Simulation summary

* InGa3AsBi3 (space group Amm2): PET-OMat-S (machine-learned potential) (remark: without LO-TO splitting) highest Γ-point phonon frequency 202 cm^-1
* Ru5Rh3 (space group Im-3m), on the lattice of Ru5Co3: AM05 (remark: doubtful) net magnetic moment μ 0.0 μB/atom
* F6 Li1 Ni1 Rb2 (space group Fm-3m), AFM, alternating (001) planes: r²SCAN (remark: doubtful: the cells may differ in a second way, such as a distortion that only some of them made, so their differences needn't come from the stated change) maximum site-projected spin moment 0.871 μ_B
* Ce3 Fe1 In1 (space group Pm-3m): HSE DOS near EF (about ±0.2 eV) 1.185 states/eV per atom
* YbAsO4 (space group I41/amd), +1.5% uniaxial strain along [001]: r²SCAN (remark: 4f levels left out) total energy per atom referenced to zero strain 2.286 meV per atom, uniaxial stress (tension positive) 4.109 GPa
* Cd1 S4 Sn3 (space group Pm-3m), ε_biax = -1.6% in the (001) plane: MACE-MPA-0 (machine-learned potential) total energy per atom referenced to zero strain 4.682 meV per atom, mean in-plane normal stress in the tension-positive convention -2.020 GPa
* Co6 Hf1 Nb1 Si6 Ti1 (space group Fmm2): PET-OMat-S (machine-learned potential) average volume per atom 13 Å³/atom
* Ni1 Pt2 (space group C2/m): SevenNet-0 (machine-learned potential) E_form -0.1 eV/atom